Formula & Symmetry & System & Functional & DOS within ~0.4 eV of E$_{F}$ [states/eV per atom] \\
\hline
Al$_{2}$CuAgTa$_{2}$ & Pm & Sc$_{\mathrm{Ta}}$ defect (next to 2 Ag, 7 Al, 3 Cu and 4 Ta), 1-in-12 replacement & HISS & 0.432 \\
Ta2Nb3VC3 & P3m1 & neutral Nb-on-Ta antisite (site 2 of 2), 36-atom cell & DFT (r2SCAN) & 0.388 \\
ZnAg$_{4}$Sr & P3m1 & Y$_{\mathrm{Sr}}$ defect, 1-in-9 replacement & r2SCAN+SOC & 0.386 \\
Zn$_{3}$Au$_{2}$Rh & P4/mmm & neutral Zn$_{\mathrm{Au}}$ defect, simulation box of 24 atoms & DFT (r2SCAN) & 0.261 \\